DFT results

crystal; symmetry; observed; theory; result
Ba₃Co₃O₈; P3̄m1, No. 164; -; r2SCAN+U; density 5.71 g/cc
Pt₁₂Si₅; I4/m, No. 87; density = 16.11 g/cm³ (β, Ni12P5 type); r²SCAN; "density 16.42 g/cc; energy above the convex hull of competing phases 97 meV per atom; cohesive energy 5.96 eV per atom; DOS at the Fermi level 0.36 per eV per atom"
rocksalt cesium hydride; -; density = 3.41 g/cm³ (rock salt, X-ray density), cohesive energy = 82 kcal/mol (atomization energy per formula unit); r²SCAN; "density 3.42 g/cc; energy above the convex hull of competing phases -69 meV per atom; cohesive energy 1.77 eV per atom"
Co₄I₃Br₉; R32, No. 155; -; r²SCAN; "density 4.14 g/cc; energy above the convex hull of competing phases 102 meV per atom; cohesive energy 2.55 eV per atom"
CsPtPS4; I4/mcm; -; PBE; "density 3.33 g/cc; energy above the convex hull of competing phases -25 meV per atom; cohesive energy 3.81 eV per atom"
CuAuSn2; P-3m1; -; PBEsol; "density 10.18 g/cc; DOS at the Fermi level 0.33 per eV per atom"
KBe₄SbO₇; P6₃mc, No. 186; -; r²SCAN; "density 4.41 g/cc; energy above the convex hull of competing phases -22 meV per atom; cohesive energy 5.50 eV per atom"
Sc₄Pt₇Ga₆; R3̄m, No. 166; -; r²SCAN; "density 10.85 g/cc; energy above the convex hull of competing phases 125 meV per atom; cohesive energy 5.26 eV per atom; DOS at the Fermi level 0.26 per eV per atom"
LaBi₂I₄Br; P2₁/m, No. 11; -; r2SCAN+rVV10; "density 6.05 g/cc; cohesive energy 3.20 eV per atom"
aluminum vanadate; C2/m, No. 12; -; r²SCAN; "density 3.70 g/cc; energy above the convex hull of competing phases 11 meV per atom; cohesive energy 6.12 eV per atom"
MgNi₃GeSe₂; R3̄m, No. 166; -; r²SCAN; "density 6.43 g/cc; energy above the convex hull of competing phases 239 meV per atom; cohesive energy 3.92 eV per atom; DOS at the Fermi level 0.40 per eV per atom"
Mn2MoN3; P63/mmc; -; r²SCAN; "density 7.05 g/cc; energy above the convex hull of competing phases 11 meV per atom; cohesive energy 5.02 eV per atom; DOS at the Fermi level 0.29 per eV per atom"
Y₃CrAl₃Ge₂; P6̄2m, No. 189; -; PBE; "density 5.02 g/cc; energy above the convex hull of competing phases 11 meV per atom; cohesive energy 4.43 eV per atom; DOS at the Fermi level 0.31 per eV per atom"
NaHP2O6; P-1; -; PBE; "density 1.99 g/cc; energy above the convex hull of competing phases -3 meV per atom; cohesive energy 4.89 eV per atom"
Fe₃Pd; Fm3̄m, No. 225; -; r²SCAN; "density 8.82 g/cc; cohesive energy 4.51 eV per atom; DOS at the Fermi level 0.614 per eV per atom"
LiCaN; P4₂/mmc, No. 131; -; r²SCAN; "density 2.21 g/cc; cohesive energy 3.58 eV per atom"